DFT results

* Fe₆Ga₂B (iron gallium boride) (space group Fm3̄m, #225), double counting: fixed, bands: pbesol, kelvin: 600: PBEsol+DMFT at 600 K with a fixed double counting, paramagnetic paramagnet's gap by DMFT 0.0 eV, mass enhancement by DMFT 3.34, electronic heat capacity coefficient γ by DMFT, per formula unit 237.0 mJ/(mol K²), paramagnet's largest lasting local moment along one axis by DMFT 1.41 μB, largest instantaneous local moment along one axis by DMFT 2.16 μB